Q: What does r²SCAN give for Y3Bi5O12 (I-43m)?
A: The mean atomic volume is 17 Å³ per atom.